Computed values

| crystal | case | functional | remark | upper-limit estimate of log10(k∞ / s⁻¹) at T = 200 °C | upper-limit estimate of log10(k∞ / s⁻¹) at T = 300 °C | upper-limit estimate of log10(k∞ / s⁻¹) at T = 400 °C |
|---|---|---|---|---|---|---|
| gas-phase reaction Mo(CO)5(NMe3) → Mo(CO)4(NMe3) + CO | - | a collision-limit estimate on r2SCAN-D4//PBE0-D3(BJ) | not checked against measurements | 0.4 | 3.4 | 5.5 |
| gas-phase reaction Hf(NMe2)2(OH)2 → Hf(NMe2)2(OH) + OH | - | a collision-limit estimate on CCSD(T)//PBE0-D3(BJ) | not checked against measurements | -43.3 | -32.8 | -25.4 |
| gas-phase reaction Sr(thd)2 → Sr(thd) + thd | thd: 2,2,6,6-tetramethyl-3,5-heptanedionato | a collision-limit estimate on r2SCAN-D4//PBE0-D3(BJ) | not checked against measurements | -32.0 | -22.6 | -16.0 |
| gas-phase reaction Ni(CO)3 → Ni(CO)2 + CO | - | a collision-limit estimate on CCSD(T)//PBE0-D3(BJ) | not checked against measurements | 2.4 | 5.1 | 7.0 |
| gas-phase reaction PEtCl2 → PCl2 + Et | - | a collision-limit estimate on ωB97M-V//PBE0-D3(BJ) | not checked against measurements | -12.0 | -6.4 | -2.5 |
| gas-phase reaction WOCl4 → WOCl3 + Cl | - | a collision-limit estimate on ωB97M(2)//PBE0-D3(BJ) | not checked against measurements | -13.2 | -7.8 | -4.0 |
| gas-phase reaction SnCl3(OH) → SnCl2(OH) + Cl | - | a collision-limit estimate on ωB97M-V//PBE0-D3(BJ) | not checked against measurements | -22.0 | -15.2 | -10.4 |
| gas-phase reaction WCl5(SMe) → WCl5 + SMe | - | a collision-limit estimate on PBE0-D3(BJ) | not checked against measurements; spin-orbit coupling is treated only roughly | 2.7 | 5.4 | 7.3 |
| gas-phase reaction NbCl4(NH2) → NbCl4 + NH2 | - | a collision-limit estimate on CCSD(T)//PBE0-D3(BJ) | not checked against measurements | -12.2 | -6.9 | -3.2 |
| gas-phase reaction [Sr(NH2)2]2 → 2 Sr(NH2)2 | - | a collision-limit estimate on ωB97M(2)//PBE0-D3(BJ) | not checked against measurements | -13.5 | -7.9 | -4.0 |
| gas-phase reaction SeI2 → SeI + I | - | a collision-limit estimate on ωB97M-V//PBE0-D3(BJ) | not checked against measurements; spin-orbit coupling is treated only roughly | 1.0 | 3.6 | 5.3 |
| gas-phase reaction ReF6 → ReF5 + F | - | a collision-limit estimate on PBE0-D3(BJ) | not checked against measurements; spin-orbit coupling is treated only roughly | -23.7 | -16.5 | -11.4 |
| gas-phase reaction BiH2(vinyl) → BiH2 + vinyl | - | a collision-limit estimate on ωB97M-V//PBE0-D3(BJ) | not checked against measurements | -7.3 | -2.8 | 0.3 |
| gas-phase reaction AlF3(NMe3) → AlF3 + NMe3 | - | a collision-limit estimate on CCSD(T)//PBE0-D3(BJ) | not checked against measurements | -2.6 | 1.0 | 3.6 |
| the gas-phase reaction GeMe2(OH)2 → GeMe2(OH) + OH | - | a collision-limit estimate on CCSD(T)//PBE0-D3(BJ) | not checked against measurements | -31.8 | -23.0 | -16.9 |
| gas-phase reaction ZrCl2 → ZrCl + Cl | - | a collision-limit estimate on CCSD(T)//PBE0-D3(BJ) | not checked against measurements; a ground state's spin is unsure; spin-orbit coupling is treated only roughly | -42.4 | -32.2 | -25.0 |
| the gas-phase reaction TaF4(SH) → TaF4 + SH | - | a collision-limit estimate on r2SCAN-D4//PBE0-D3(BJ) | not checked against measurements | -18.9 | -12.5 | -8.0 |
| the gas-phase reaction SnCl(NMe2)3 → Sn(NMe2)3 + Cl | - | a collision-limit estimate on CCSD(T)//PBE0-D3(BJ) | not checked against measurements | -23.7 | -16.6 | -11.5 |
| gas-phase reaction Ta(NEt)Me3 → Ta(NEt)Me2 + Me | - | a collision-limit estimate on ωB97M(2)//PBE0-D3(BJ) | not checked against measurements | -19.9 | -13.3 | -8.7 |
| gas-phase reaction BCl2(NEt2) → BCl(NEt2) + Cl | - | a collision-limit estimate on CCSD(T)//PBE0-D3(BJ) | not checked against measurements | -37.2 | -27.6 | -20.9 |
| the gas-phase reaction ZnMeEt → ZnEt + Me | - | a collision-limit estimate on PBE0-D3(BJ) | not checked against measurements | -14.3 | -8.7 | -4.7 |
| gas-phase reaction Mn(dmp)2 → Mn(dmp) + dmp | dmp: 3-dimethylaminopropyl | a collision-limit estimate on PBE0-D3(BJ) | not checked against measurements | -11.3 | -5.5 | -1.5 |
| the gas-phase reaction TaCl4(NEt2) → TaCl4 + NEt2 | - | a collision-limit estimate on CCSD(T)//PBE0-D3(BJ) | not checked against measurements | -15.5 | -9.3 | -5.0 |
| gas-phase reaction BMe2(hfac) → BMe2 + hfac | hfac: hexafluoroacetylacetonato | a collision-limit estimate on CCSD(T)//PBE0-D3(BJ) | not checked against measurements | -38.9 | -28.3 | -20.9 |